First-principles data

Crystal	Symmetry	Theory	Net magnetic moment [μB/atom]
Ca₂NbVO₆	P2₁/c, monoclinic	r²SCAN+U	0.00
Ti	Fmmm, orthorhombic	r2SCAN	0.00